First-principles data

compound & space group & method & room-temperature resistivity [micro-ohm cm] \\
\hline
Y$_2$AsS & R$\bar{3}$m & r2SCAN & 18 \\